{"formula": "intermetallic ScTiAl6", "sg": "#123", "case": "Cd substitutional on Al (next to 8 Al, 2 Sc and 2 Ti), site fraction 1/24", "xc": "HISS", "mean density of states in a window of roughly ±0.4 eV centred on EF [states/eV per atom]": 0.285}
{"formula": "Hf3ZrSb2As2", "sg": "P3m1", "case": "neutral Hf vacancy (site 3 of 3), 32-atom cell", "xc": "r²SCAN+D3(BJ)-ATM+SOC", "mean density of states in a window of roughly ±0.4 eV centred on EF [states/eV per atom]": 0.396}
{"formula": "Ir1 La1 N1 Si1", "sg": "#129", "case": "P substitutional on N, site fraction 1/8", "xc": "DFT (PBEsol)", "mean density of states in a window of roughly ±0.4 eV centred on EF [states/eV per atom]": 0.314}
{"formula": "intermetallic TaVAl", "sg": "#74", "case": "neutral Ta antisite on the vanadium site, 36-atom supercell", "xc": "HSE12s", "mean density of states in a window of roughly ±0.4 eV centred on EF [states/eV per atom]": 0.573}
{"formula": "intermetallic Fe6Pt5Ni", "sg": "#71", "xc": "r2SCAN meta-GGA", "mean density of states in a window of roughly ±0.4 eV centred on EF [states/eV per atom]": 0.623, "DOS spin polarization near EF [%]": -54.65, "largest local magnetic moment (spin contribution) [Bohr magnetons]": 3.256}
{"formula": "yttrium boride YB4", "sg": "#127", "case": "Sc substitutional on Y, site fraction 1/8", "xc": "optB88-vdW", "mean density of states in a window of roughly ±0.4 eV centred on EF [states/eV per atom]": 0.120}
{"formula": "strontium nickel silicide SrNiSi2", "sg": "#166", "case": "Sb substitutional on Si, site fraction 1/16", "xc": "DFT-LDA", "mean density of states in a window of roughly ±0.4 eV centred on EF [states/eV per atom]": 0.339}
{"formula": "D019 Co3Pt", "xc": "HSE06 hybrid DFT", "remark": "doubtful: the run may have ended in a false, metastable or unconverged electronic or spin state", "mean density of states in a window of roughly ±0.4 eV centred on EF [states/eV per atom]": 0.400, "DOS spin polarization near EF [%]": -56.63, "largest local magnetic moment (spin contribution) [Bohr magnetons]": 2.184}
{"formula": "Ba2CaYTe4", "sg": "P2/m", "xc": "r²SCAN+rVV10", "mean density of states in a window of roughly ±0.4 eV centred on EF [states/eV per atom]": 0.311}
{"formula": "La4IrSe2S", "sg": "P2/m", "case": "Te substituting for Se (site 2 of 2), 1 in 8", "xc": "DFT (PBEsol)", "mean density of states in a window of roughly ±0.4 eV centred on EF [states/eV per atom]": 0.693}
{"formula": "intermetallic Cd8La2LiZn", "sg": "#25", "xc": "r2SCAN meta-GGA", "mean density of states in a window of roughly ±0.4 eV centred on EF [states/eV per atom]": 0.475}
{"formula": "intermetallic La2Ru2Al", "sg": "#71", "case": "neutral Al vacancy, 35-atom supercell", "xc": "HSE06 hybrid DFT", "mean density of states in a window of roughly ±0.4 eV centred on EF [states/eV per atom]": 0.452}